Calculated properties

Formula, Symmetry, Method, Calculated band gap [eV]
Ag2ZnAlTe4, C2, HSE03, 0.00
YPd2Zn3, P6/mmm, OFR2, 0.00